Computed values

According to r2SCAN+rVV10, Cs2Rb3InCl6 in C2/m has an electron effective mass along the b axis of 0.52 m_0, an effective electron mass in the c direction of 0.78 m_0 and an electron effective mass perpendicular to the bc plane of 4.2 m_0.